formula  case  theory  remark  log10 of the equilibrium fractional coverage by the intact molecule, ignoring reactions (250 °C)
clean (111) surface of copper  (benzene)(1,3-cyclohexadiene)ruthenium adsorbed, 0.88 nm² supercell, gas pressure 10 Pa  transition-state theory on rev-vdW-DF2//r2SCAN+rVV10  this method missed its lab check on desorption  -7.3